DFT results

Compound	Space group	Case	Method	Remark	Energy relative to the P3m1 ordering [meV/atom]
trigonal Mg4BC	P-3m1	P-3m1 ordered phase, 100% dissimilar pairs	HSE12s	doubtful: it includes the strain energy of another functional's geometry	-0.183